When the aqueous cleavage of the Si-O bond of Si(OSiH3)F2-OSiH3 (a cluster model of SiO2) by HF2⁻ (no further explicit waters, etchant at 1 mol/L, associative path) is calculated with LC-ωPBE-D3(BJ)/SMD//B3LYP-D4 (remark: this method missed its lab check; with so few waters the separated reactants lie too high, so the etchant seems too reactive), the ΔG of the reactant complex vs. separated reactants (25 °C) is 19.1 kJ/mol, the relative Gibbs energy of TS1 (Si-F formation, 25 °C, separated reactants taken as zero) is 20.4 kJ/mol, the ΔG of the first intermediate (adduct) vs. separated reactants at 25 °C is -1.5 kJ/mol, the free energy of the Si–F bond-forming/H-transfer transition state TS2 at 25 °C relative to the reactants at infinite separation is 65.2 kJ/mol, the second-intermediate free energy referenced to the free reactants (adduct, 25 °C) is 3.9 kJ/mol and the Gibbs free energy of the third intermediate (adduct) relative to the separated reactants at 25 °C is 1.9 kJ/mol.